First-principles data

amorphous In-Ga-Zn-O (In:Ga:Zn = 5:1:6), O atom (bonded to 3 In and 1 Zn; 2.66 Å from the defect) at an O vacancy with one H 3.2 Å away (charge -1; as H on metal; the missing O was bonded to 1 In, 1 Ga and 1 Zn; the metals nearest to the vacant site are In at 1.7 Å, In at 2.0 Å, In at 2.3 Å, Zn at 2.3 Å and Zn at 3.7 Å)
functional: r2SCAN
remark: such values missed their lab check; a learned potential made the glass; the structure isn't a minimum in HSE06; metals trap two of the electrons, and in HSE06 such forms are almost never as stable as charge +1
¹⁷O quadrupolar coupling constant C_Q: 2.61 MHz
electric-field-gradient (EFG) asymmetry η: 0.72

amorphous In-Ga-Zn oxide (In:Ga:Zn = 3:2:1), O atom (bonded to 2 In and 1 Ga; 2.71 Å from the defect) at an O vacancy (charge +2; the missing O was bonded to 4 In; nearest metals In at 2.4 Å, In at 2.4 Å, In at 2.6 Å, In at 2.7 Å and Ga at 3.3 Å)
functional: HSE06 on r2SCAN geometries
remark: such values missed their lab check; a learned potential made the glass; includes a lasting rearrangement of the glass
¹⁷O quadrupolar coupling constant C_Q: 5.87 MHz

amorphous In-Ga-Zn oxide (In:Ga:Zn = 2:3:1), O atom (bonded to 2 Ga; 3.34 Å from the defect) at interstitial H (charge +1; as a hydroxyl; nearest metals Ga at 2.5 Å, In at 2.7 Å, In at 2.9 Å, Zn at 3.1 Å and Ga at 3.1 Å)
functional: LAK on r2SCAN geometries
remark: such values missed their lab check; a learned potential made the glass
¹⁷O quadrupolar coupling constant C_Q: -5.04 MHz

amorphous oxide of In and Ga in the atomic ratio 3:1, O atom (bonded to 2 In and 2 Ga; 3.66 Å from the defect) at interstitial H (charge +1; as a hydroxyl; nearest metals Ga at 2.5 Å, In at 2.6 Å, In at 2.9 Å, In at 3.0 Å and In at 3.1 Å)
functional: LAK on r2SCAN geometries
remark: such values missed their lab check; a learned potential made the glass
¹⁷O quadrupolar coupling constant C_Q: 1.89 MHz

Ga2O3 with an amorphous structure, O atom (bonded to 3 Ga; 3.04 Å from the defect) at an O vacancy (charge +2; the missing O was bonded to 3 Ga; nearest metals Ga at 2.1 Å, Ga at 2.2 Å, Ga at 3.0 Å, Ga at 3.1 Å and Ga at 3.3 Å)
functional: LAK on r2SCAN geometries
remark: such values missed their lab check; a learned potential made the glass
¹⁷O quadrupolar coupling constant C_Q: 3.53 MHz

amorphous oxide of In and Zn in the atomic ratio 1:5, O atom (bonded to 1 In and 3 Zn; 2.41 Å from the defect) at interstitial H (charge -1; as H on metal; nearest metals Zn at 1.6 Å, Zn at 1.6 Å, Zn at 2.6 Å, Zn at 2.7 Å and Zn at 2.9 Å)
functional: r2SCAN
remark: such values missed their lab check; a learned potential made the glass; the structure isn't a minimum in HSE06; usually not the lowest form at this charge; includes a lasting rearrangement of the glass
¹⁷O quadrupolar coupling constant C_Q: 5.63 MHz
electric-field-gradient (EFG) asymmetry η: 0.29

amorphous oxide of In and Zn in the atomic ratio 5:1, O atom (bonded to 2 In and 2 Zn at 1.96 to 2.39 Å), undefected host, quenched structure no. 4
functional: r2SCAN
remark: such values missed their lab check; a learned potential made the glass; the sign means little, as η is near 1
¹⁷O quadrupolar coupling constant C_Q: 1.51 MHz
electric-field-gradient (EFG) asymmetry η: 0.95

amorphous oxide of Ga and Zn in the atomic ratio 1:1, O atom (bonded to 2 Ga and 1 Zn; 2.80 Å from the defect) at an O vacancy (charge +2; the missing O was bonded to 2 Ga and 1 Zn; nearest metals Ga at 2.0 Å, Ga at 2.1 Å, Zn at 2.5 Å, Ga at 3.3 Å and Ga at 3.4 Å)
functional: LAK on r2SCAN geometries
remark: such values missed their lab check; a learned potential made the glass
¹⁷O quadrupolar coupling constant C_Q: 4.08 MHz

amorphous oxide of In and Zn in the atomic ratio 2:1, O atom (bonded to 3 In and 1 Zn; 3.61 Å from the defect) at an O vacancy with one H 2.5 Å away (charge -1; as H on metal; the missing O was bonded to 4 In; the metals nearest to the vacant site are In at 1.6 Å, In at 1.9 Å, In at 2.4 Å, In at 2.6 Å and Zn at 3.6 Å)
functional: HSE06 on r2SCAN geometries
remark: such values missed their lab check; a learned potential made the glass; it may ionize in a larger cell; metals trap two of the electrons, and in HSE06 such forms are almost never as stable as charge +1
¹⁷O quadrupolar coupling constant C_Q: -2.92 MHz

amorphous In-Ga-Zn oxide (In:Ga:Zn = 1:4:1), O atom (bonded to 2 In and 1 Ga; 2.41 Å from the defect) at interstitial H (charge -1; as a hydroxyl; nearest metals Ga at 2.4 Å, Ga at 2.4 Å, Ga at 2.5 Å, In at 2.6 Å and Ga at 2.8 Å)
functional: r2SCAN
remark: such values missed their lab check; a learned potential made the glass; metals trap two of the electrons, and in HSE06 such forms are almost never as stable as charge +1; includes a lasting rearrangement of the glass
¹⁷O quadrupolar coupling constant C_Q: 5.15 MHz
electric-field-gradient (EFG) asymmetry η: 0.28

amorphous oxide of Ga and Zn in the atomic ratio 1:2, O atom (bonded to 1 Ga and 3 Zn; 3.78 Å from the defect) at an O vacancy (charge 0; the missing O was bonded to 1 Ga and 3 Zn; nearest metals Ga at 1.4 Å, Zn at 2.0 Å, Zn at 2.4 Å, Zn at 2.5 Å and Ga at 3.4 Å)
functional: HSE06 on r2SCAN geometries
remark: such values missed their lab check; a learned potential made the glass; includes a lasting rearrangement of the glass
¹⁷O quadrupolar coupling constant C_Q: -1.78 MHz

amorphous In-Ga-Zn-O (In:Ga:Zn = 4:1:1), O atom (bonded to 4 In; 3.15 Å from the defect) at interstitial H (charge -1; as a hydroxyl; nearest metals Zn at 2.3 Å, In at 2.6 Å, In at 2.6 Å, Zn at 2.9 Å and In at 3.0 Å)
functional: LAK on r2SCAN geometries
remark: such values missed their lab check; a learned potential made the glass; it may ionize in a larger cell; metals trap two of the electrons, and in HSE06 such forms are almost never as stable as charge +1
¹⁷O quadrupolar coupling constant C_Q: -2.28 MHz

amorphous In-Ga-Zn oxide (In:Ga:Zn = 2:1:2), O atom (bonded to 1 In and 3 Zn; to 2 In and 1 Zn without the defect; 2.48 Å from the defect) at an O vacancy with one H 3.5 Å away (charge -1; as H on metal; the missing O was bonded to 2 In and 1 Zn; the metals nearest to the vacant site are In at 1.6 Å, Zn at 1.7 Å, Zn at 1.8 Å, In at 3.6 Å and Zn at 4.0 Å)
functional: LAK on r2SCAN geometries
remark: such values missed their lab check; a learned potential made the glass; metals trap two of the electrons, and in HSE06 such forms are almost never as stable as charge +1
¹⁷O quadrupolar coupling constant C_Q: 3.63 MHz

amorphous In-Ga oxide (In:Ga = 1:1), O atom (bonded to 2 In and 1 Ga at 1.81 to 2.03 Å), defect-free, quenched sample 7
functional: HSE06 on r2SCAN geometries
remark: such values missed their lab check; a learned potential made the glass
¹⁷O quadrupolar coupling constant C_Q: 5.18 MHz

amorphous oxide of In and Ga in the atomic ratio 1:5, O atom (bonded to 1 In and 2 Ga; 2.31 Å from the defect) at an O vacancy (charge +2; the missing O was bonded to 1 In and 2 Ga; nearest metals Ga at 1.7 Å, Ga at 2.3 Å, In at 2.5 Å, Ga at 3.0 Å and Ga at 3.2 Å)
functional: HSE06 on r2SCAN geometries
remark: such values missed their lab check; a learned potential made the glass
¹⁷O quadrupolar coupling constant C_Q: 5.39 MHz

amorphous In-Ga-Zn-O (In:Ga:Zn = 1:1:4), O atom (bonded to 1 In, 1 Ga and 1 Zn at 1.81 to 2.20 Å), undefected host, quenched structure no. 5
functional: r2SCAN
remark: such values missed their lab check; a learned potential made the glass
¹⁷O quadrupolar coupling constant C_Q: 4.10 MHz
electric-field-gradient (EFG) asymmetry η: 0.85

amorphous In-Ga-Zn-O (In:Ga:Zn = 2:1:3), O atom (bonded to 3 In and 1 Zn at 2.04 to 2.32 Å), undefected host, quenched structure no. 7
functional: r2SCAN
remark: such values missed their lab check; a learned potential made the glass
¹⁷O quadrupolar coupling constant C_Q: 3.63 MHz
electric-field-gradient (EFG) asymmetry η: 0.62

amorphous In-Ga-Zn-O (In:Ga:Zn = 2:1:1), O atom (bonded to 2 In and 1 Ga; 2.97 Å from the defect) at an O vacancy with one H 3.7 Å away (charge -1; as H on metal; the missing O was bonded to 1 In, 1 Ga and 1 Zn; the metals nearest to the vacant site are In at 2.2 Å, In at 2.6 Å, Ga at 3.3 Å, Zn at 3.6 Å and Ga at 3.8 Å)
functional: r2SCAN
remark: such values missed their lab check; a learned potential made the glass; it may ionize in a larger cell; metals trap two of the electrons, and in HSE06 such forms are almost never as stable as charge +1; includes a lasting rearrangement of the glass
¹⁷O quadrupolar coupling constant C_Q: 5.69 MHz
electric-field-gradient (EFG) asymmetry η: 0.72

amorphous oxide of Ga and Zn in the atomic ratio 1:5, O atom (bonded to 1 Ga and 2 Zn; 3.26 Å from the defect) at an O vacancy (charge +2; the missing O was bonded to 1 Ga and 3 Zn; nearest metals Ga at 2.0 Å, Zn at 2.1 Å, Zn at 2.6 Å, Zn at 2.7 Å and Ga at 3.2 Å)
functional: LAK on r2SCAN geometries
remark: such values missed their lab check; a learned potential made the glass
¹⁷O quadrupolar coupling constant C_Q: 5.53 MHz

amorphous oxide of In and Zn in the atomic ratio 1:2, O atom (bonded to 1 In and 3 Zn; 3.94 Å from the defect) at interstitial H (charge -1; as H on metal; nearest metals Zn at 1.7 Å, Zn at 2.0 Å, In at 2.0 Å, In at 2.8 Å and Zn at 3.3 Å)
functional: r2SCAN
remark: such values missed their lab check; a learned potential made the glass; it may ionize in a larger cell; usually not the lowest form at this charge
¹⁷O quadrupolar coupling constant C_Q: 1.87 MHz
electric-field-gradient (EFG) asymmetry η: 0.70

amorphous In-Ga-Zn-O (In:Ga:Zn = 1:3:2), O atom (bonded to 1 In and 2 Ga; 3.23 Å from the defect) at an O vacancy (charge +2; the missing O was bonded to 2 In and 1 Ga; nearest metals In at 2.2 Å, Ga at 2.8 Å, In at 3.0 Å, Zn at 3.2 Å and Ga at 3.3 Å)
functional: HSE06 on r2SCAN geometries
remark: such values missed their lab check; a learned potential made the glass
¹⁷O quadrupolar coupling constant C_Q: 5.62 MHz

amorphous In-Ga-Zn-O (In:Ga:Zn = 1:3:6), O atom (bonded to 2 Ga and 1 Zn; 2.97 Å from the defect) at an O vacancy (charge 0; the missing O was bonded to 1 Ga and 3 Zn; nearest metals Ga at 1.6 Å, Zn at 1.6 Å, Zn at 2.1 Å, Zn at 2.4 Å and Ga at 3.4 Å)
functional: LAK on r2SCAN geometries
remark: such values missed their lab check; a learned potential made the glass
¹⁷O quadrupolar coupling constant C_Q: 4.62 MHz

amorphous oxide of In and Zn in the atomic ratio 1:3, O atom (of a hydroxyl; neighbours Zn at 2.06 Å (which has 4 O), Zn at 2.07 Å (4 O), In at 2.18 Å (6 O); H at 0.979 Å; 0.98 Å from the defect) at interstitial H (charge +1; as a hydroxyl; nearest metals Zn at 2.3 Å, Zn at 2.5 Å, Zn at 2.5 Å, Zn at 2.5 Å and In at 2.6 Å)
functional: HSE06 on r2SCAN geometries
remark: such values missed their lab check; a learned potential made the glass
¹⁷O quadrupolar coupling constant C_Q: -5.67 MHz
electric-field-gradient (EFG) asymmetry η: 0.55

amorphous oxide of In and Ga in the atomic ratio 1:2, O atom (neighbours Ga at 1.88 Å (which has 4 O), Ga at 1.88 Å (5 O), In at 2.20 Å (5 O); 2.26 Å from the defect) at an O vacancy (charge +2; the missing O was bonded to 2 In and 2 Ga; nearest metals In at 2.0 Å, Ga at 2.3 Å, Ga at 2.4 Å, In at 2.5 Å and In at 3.5 Å)
functional: r2SCAN
remark: such values missed their lab check; a learned potential made the glass
¹⁷O quadrupolar coupling constant C_Q: 2.94 MHz
electric-field-gradient (EFG) asymmetry η: 0.62

amorphous oxide of In and Ga in the atomic ratio 2:1, O atom (bonded to 2 In and 1 Ga; 2.59 Å from the defect) at an O vacancy with one H 4.3 Å away (charge -1; as H on metal; the missing O was bonded to 2 In and 1 Ga; the metals nearest to the vacant site are In at 1.8 Å, In at 2.0 Å, In at 2.2 Å, In at 2.3 Å and In at 3.8 Å)
functional: HSE06 on r2SCAN geometries
remark: such values missed their lab check; a learned potential made the glass; it may ionize in a larger cell; metals trap two of the electrons, and in HSE06 such forms are almost never as stable as charge +1
¹⁷O quadrupolar coupling constant C_Q: 5.29 MHz

In2O3 with an amorphous structure, O atom (bonded to 4 In; 3.02 Å from the defect) at interstitial H (charge -1; as a hydroxyl; nearest metals In at 2.3 Å, In at 2.7 Å, In at 2.7 Å, In at 2.8 Å and In at 3.1 Å)
functional: r2SCAN
remark: such values missed their lab check; a learned potential made the glass; it may ionize in a larger cell; metals trap two of the electrons, and in HSE06 such forms are almost never as stable as charge +1; includes a lasting rearrangement of the glass
¹⁷O quadrupolar coupling constant C_Q: 1.91 MHz
electric-field-gradient (EFG) asymmetry η: 0.86

amorphous In-Ga-Zn-O (In:Ga:Zn = 1:2:1), O atom (bonded to 1 In and 2 Ga; 3.68 Å from the defect) at an O vacancy holding one H (charge +1; as H on metal; the missing O was bonded to 1 In and 2 Ga; nearest metals Ga at 1.8 Å, Ga at 2.2 Å, In at 3.3 Å, In at 3.4 Å and Ga at 3.5 Å)
functional: LAK on r2SCAN geometries
remark: such values missed their lab check; a learned potential made the glass
¹⁷O quadrupolar coupling constant C_Q: 4.94 MHz

amorphous In-Ga-Zn-O (In:Ga:Zn = 10:1:1), O atom (bonded to 3 In and 1 Ga; 2.61 Å from the defect) at an O vacancy with one H 3.3 Å away (charge -1; as H on metal; the missing O was bonded to 2 Ga and 1 Zn; the metals nearest to the vacant site are Ga at 1.6 Å, In at 2.0 Å, Ga at 2.2 Å, Zn at 3.3 Å and In at 3.7 Å)
functional: r2SCAN
remark: such values missed their lab check; a learned potential made the glass; it may ionize in a larger cell; metals trap two of the electrons, and in HSE06 such forms are almost never as stable as charge +1; includes a lasting rearrangement of the glass
¹⁷O quadrupolar coupling constant C_Q: -3.82 MHz
electric-field-gradient (EFG) asymmetry η: 0.80

amorphous Ga-Zn oxide (Ga:Zn = 2:1), O atom (bonded to 2 Ga and 1 Zn; 3.87 Å from the defect) at interstitial H (charge +1; as a hydroxyl; nearest metals Ga at 2.3 Å, Zn at 2.6 Å, Zn at 2.6 Å, Ga at 3.1 Å and Zn at 3.1 Å)
functional: r2SCAN
remark: such values missed their lab check; a learned potential made the glass
¹⁷O quadrupolar coupling constant C_Q: 5.21 MHz
electric-field-gradient (EFG) asymmetry η: 0.42

amorphous InGaZnO4, O atom (neighbours Ga at 1.89 Å (which has 4 O), Zn at 1.91 Å (3 O), Zn at 2.09 Å (4 O), In at 2.33 Å (4 O); 3.5 Å from the defect) at an O vacancy holding one H (charge -1; as H on metal; the missing O was bonded to 3 In; nearest metals In at 1.7 Å, In at 1.8 Å, In at 2.2 Å, Zn at 3.1 Å and In at 3.2 Å)
functional: HSE06 on r2SCAN geometries
remark: such values missed their lab check; a learned potential made the glass; it may ionize in a larger cell; metals trap two of the electrons, and in HSE06 such forms are almost never as stable as charge +1
¹⁷O quadrupolar coupling constant C_Q: 3.07 MHz
electric-field-gradient (EFG) asymmetry η: 0.21